r²SCAN predicts that intermetallic MnFeRuGa in Cm has a cell volume per atom of 13.2 Å³/atom.
r²SCAN gives Ti2MnNiPd2Al2 in P-4m2 a cell volume per atom of 13.7 Å³/atom.
r²SCAN gives Ca3Tl2Pb in Cmmm a cell volume per atom of 29.1 Å³/atom.
r²SCAN+rVV10 gives LaI2F in R3m a cell volume per atom of 31.2 Å³/atom.